DD-r2SCAN + one-dimensional multiphonon theory with HSE06 coupling predicts that C on Si's site next to Ti on Si's site in beta-Si3N4 [P63/m] (net spin 1 μB at charge +1 and 0 μB at charge 0, in a metastable form at charge +1) (remark: from an extrapolated curve; such values missed their lab check badly, and real capture can be far faster) has a hole trapping cross-section at 300 K, direct multiphonon mechanism, trap charge 0 before capture of 2.4e-14 cm². HSE06 + one-dimensional multiphonon theory gives the Sr(Ga) defect in monoclinic gallium oxide (gallium site having 6 oxygen neighbours, mean distance 2.00 Å, excess of spin-up over spin-down worth 1 μB at charge 0 and 0 μB at charge -1) (remark: the same atoms are lower as another defect; the carrier changes its orbital on the way; such values missed their lab check badly, and real capture can be far faster) a direct nonradiative multiphonon electron capture cross section at T = 300 K, initial charge state 0 of 1.9e-22 cm², a direct nonradiative multiphonon electron capture cross section at T = 150 K, initial charge state 0 of 5.2e-24 cm², a direct nonradiative multiphonon electron capture cross section at T = 450 K, initial charge state 0 of 2.9e-21 cm², a direct multiphonon rate coefficient for electron capture at T = 300 K into the defect with initial charge q = 0 of 4.2e-15 cm³/s and an E_a of the electron capture cross section around 300 K, defect initially in charge state 0 of 0.17 eV. DD-r2SCAN + one-dimensional multiphonon theory with HSE06 coupling predicts that the Mn(Zr) defect in monoclinic zirconia (total spin moment of 4 μB in the -1 charge state and 5 μB in the -2 charge state) (remark: from an extrapolated curve; such values missed their lab check badly, and real capture can be far faster) has a direct nonradiative multiphonon electron capture cross section at T = 300 K, initial charge state -1 of 1.1e-20 cm². HSE06 + one-dimensional multiphonon theory gives the O(N) defect in wurtzite aluminum nitride (total spin moment of 0 μB in the +1 charge state and 1 μB in the 0 charge state) (remark: one charge is never the lowest (negative U); from an extrapolated curve; such values missed their lab check badly, and real capture can be far faster) a direct nonradiative multiphonon electron capture cross section at T = 300 K, initial charge state +1 of 1.2e-14 cm², a direct nonradiative multiphonon electron capture cross section at T = 150 K, initial charge state +1 of 4.3e-15 cm², a direct nonradiative multiphonon electron capture cross section at T = 450 K, initial charge state +1 of 2.8e-14 cm², a direct multiphonon rate coefficient for electron capture at T = 300 K into the defect with initial charge q = +1 of 2.6e-07 cm³/s and an E_a of the electron capture cross section around 300 K, defect initially in charge state +1 of 0.06 eV. r2SCAN + one-dimensional multiphonon theory with HSE06 coupling predicts that the B(N) defect in boron nitride (BN) [F-43m] (total spin moment of 2 μB in the 0 charge state and 1 μB in the -1 charge state) (remark: the spin is unsure; from an extrapolated curve; other routes probably dominate; such values missed their lab check badly, and real capture can be far faster) has a direct nonradiative multiphonon electron capture cross section at T = 300 K, initial charge state 0 of 1e-24 cm² and a hole trapping cross-section at 300 K, direct multiphonon mechanism, trap charge -1 before capture of 1.8e-16 cm². r2SCAN + one-dimensional multiphonon theory with HSE06 coupling gives a nearest-neighbor Ge(Si)–Si(i) pair in silicon-I (net magnetization 1 μB (q = +1), 0 μB (q = 0), metastable geometry for q = +1) (remark: it has rearranged away from the named sites; one charge is never the lowest (negative U); one vibration describes it poorly; such values missed their lab check badly, and real capture can be far faster) a hole trapping cross-section at 300 K, direct multiphonon mechanism, trap charge 0 before capture of 1e-14 cm². r2SCAN + one-dimensional multiphonon theory with HSE06 coupling gives the Pt(Si) defect in beta-silicon carbide (total spin moment of 0 μB in the +2 charge state and 1 μB in the +1 charge state) (remark: the same atoms are lower as another defect; the carrier changes its orbital on the way; such values missed their lab check badly, and real capture can be far faster) a hole trapping cross-section at 300 K, direct multiphonon mechanism, trap charge +1 before capture of 2.1e-18 cm². DD-r2SCAN + one-dimensional multiphonon theory with HSE06 coupling gives a nearest-neighbor Al(Hf)–V(O) pair in monoclinic hafnium oxide [P21/c] (O site with Hf coordination number 4 and average bond distance 2.20 Å, supercell moment 1 μB for charge 0, 0 μB for charge -1, metastable atomic arrangement for charge 0) (remark: such values missed their lab check badly, and real capture can be far faster) a direct nonradiative multiphonon electron capture cross section at T = 300 K, initial charge state 0 of 8.8e-18 cm². HISS + one-dimensional multiphonon theory with HSE06 coupling gives the Au(Ga) defect in zinc-blende gallium arsenide (total spin moment of 3 μB in the +1 charge state and 2 μB in the 0 charge state) (remark: the spin is unsure; such values missed their lab check badly, and real capture can be far faster) a hole trapping cross-section at 300 K, direct multiphonon mechanism, trap charge 0 before capture of 5.5e-15 cm². r2SCAN + one-dimensional multiphonon theory with HSE06 coupling gives P on N's site next to interstitial Ga in wurtzite GaN [P63mc] (net spin 0 μB at charge +3 and 1 μB at charge +2, in a metastable form at charge +3) (remark: one charge is never the lowest (negative U); from an extrapolated curve; other routes probably dominate; such values missed their lab check badly, and real capture can be far faster) a direct nonradiative multiphonon electron capture cross section at T = 300 K, initial charge state +3 of 5.7e-14 cm². HISS + one-dimensional multiphonon theory with HSE06 coupling predicts that the N(O) defect in anatase (titanium dioxide) (net magnetization 1 μB (q = +2), 0 μB (q = +1), metastable geometry for q = +2) (remark: one charge is never the lowest (negative U); the host also self-traps holes; such values missed their lab check badly, and real capture can be far faster) has a hole trapping cross-section at 300 K, direct multiphonon mechanism, trap charge +1 before capture of 1.2e-20 cm². HSE06 + one-dimensional multiphonon theory predicts that a vacancy of O in rutile SnO2 [P42/mnm] (net spin 0 μB at charge +2 and 1 μB at charge +1) (remark: from an extrapolated curve; near or past the s-wave limit, so it only shows fast capture; such values missed their lab check badly, and real capture can be far faster) has a direct nonradiative multiphonon electron capture cross section at T = 300 K, initial charge state +2 of 2.8e-12 cm², a direct nonradiative multiphonon electron capture cross section at T = 150 K, initial charge state +2 of 5.1e-12 cm², a direct nonradiative multiphonon electron capture cross section at T = 450 K, initial charge state +2 of 1.9e-12 cm², a direct multiphonon rate coefficient for electron capture at T = 300 K into the defect with initial charge q = +2 of 6.8e-05 cm³/s and an E_a of the electron capture cross section around 300 K, defect initially in charge state +2 of -0.02 eV. HISS + one-dimensional multiphonon theory with HSE06 coupling gives a nearest-neighbor Na(Zn)–V(O) pair in wurtzite zinc oxide (total spin moment of 1 μB in the 0 charge state and 0 μB in the -1 charge state) (remark: one charge is never the lowest (negative U); near or past the s-wave limit, so it only shows fast capture; such values missed their lab check badly, and real capture can be far faster) a direct nonradiative multiphonon electron capture cross section at T = 300 K, initial charge state 0 of 1e-13 cm².